Calculated properties

Calculations on interstitial C at the asymmetric 31° grain boundary (-5 -3 4)/(-3 2 1) in θ-CuAl2 (site ranked 13 of 95 from the most stable by a learned potential, 0.91 solute atoms per nm²) with RPBE (remark: not checked against measurements) yield a ΔE_seg relative to the lowest-energy bulk site in CuAl2 (negative values favor segregation) of 0.07 eV.